First-principles data

Formula  Symmetry  System  Functional  Remark  Result
HgMn$_3$S$_3$Te  Pmm2, No. 25  same cell size and shape as Mg$_3$HgS$_3$Te  hybrid DFT (HSE06)  -  largest on-site spin moment 4.569 μB
V$_2$ZrO$_4$  Imma, No. 74  same cell size and shape as TiV$_2$O$_4$  DFT (PBEsol)  -  largest on-site spin moment 1.837 μB
VSrF$_6$  R$\bar{3}$m, No. 166  under biaxial strain of -1% in the (11$\bar{2}$0) plane  DFT (r2SCAN)  -  largest on-site spin moment 0.835 μB; ΔE vs. the undeformed cell -0.209 meV/atom; mean in-plane stress σ$_∥$ (positive = tensile) -1.022 GPa
NiCuO$_2$  C2/m, No. 12  -  r2SCAN+rVV10  doubtful  largest on-site spin moment 1.549 μB
Mo$_3$VS$_2$Se$_6$  P3m1, No. 156  -  MS-PBEl  -  largest on-site spin moment 1.056 μB
FeNiO3  R-3  -  hybrid DFT (HSE06)  -  largest on-site spin moment 3.647 μB
RhZnF$_6$  R$\bar{3}$, No. 148  +2.4% (0001) biaxial strain, out-of-plane dimension fixed  hybrid DFT (HSE06)  -  largest on-site spin moment 0.797 μB
TbAgTe2  P-421m  -  MS0  -  largest on-site spin moment 5.770 μB